{"compound": "magnesium beryllium zinc telluride (MgBeZn₂Te₄)", "space_group": "R3m, #160", "system": "-2.4% equibiaxial strain in (101̄0), other strain components zero", "method": "HSE06", "calculated electronic band gap [eV]": 2.7}